PBEsol on HSE06 bands + SOC gives CuPt-ordered InAlP2 (No. 160) (at a pressure of 4 GPa) (remark: doubtful) a hole mobility at 300 K (along c) of 70.79 cm²/(V s).